DFT results

Within r²SCAN+rVV10, the reaction Al-O + H2 → Al-H + H-O of one molecule with one Al-O bond in Zr2Al2O7 glass (for one 2.08 Å bond taken as typical, with O (coordinated to 2 Al and 2 Zr, at 91°, 94° and 109° to the bond) displaced from the attacked Al (5-fold coordinated by O)) (remark: a learned potential made the glass) is found to have a zero-point correction to the energy of the molecule beside the bond before it reacts (relative to the free gas and the empty glass) of 0.20 eV. Within r²SCAN+rVV10, the reaction Ge-O + NH3 → Ge-NH2 + H-O of one molecule with one Ge-O bond in GeO2 glass (single 1.75 Å bond picked for low TS energy, attacked Ge 4-fold coordinated by O, leaving O 2-fold coordinated by Ge, bond angle at that O 160°) (remark: a learned potential made the glass) is found to have a zero-point correction to the energy of the molecule beside the bond before it reacts (relative to the free gas and the empty glass) of 0.15 eV.